- α-cristobalite SiO2(101) with 4.9 single silanols per nm², band of the antisymmetric deformation of CH3 bonded to N (4 modes per cell) at the reacting site before the step O-Hf(C5H5)(NMe2)(OH)* + H2O → O-Hf(C5H5)(OH)2* + HNMe2 (earlier: HfCp(NMe2)3 binds at O-H and loses NMe2 as HNMe2, then H2O replaces the grafted group's NMe2 with OH, releasing HNMe2), 1.6 nm² cell: r2SCAN+rVV10 (remark: such values missed their lab check in r2SCAN+rVV10) intensity-weighted average harmonic wavenumber 1483 cm-1, harmonic wavenumber after deuteration (H → D) 1068 cm-1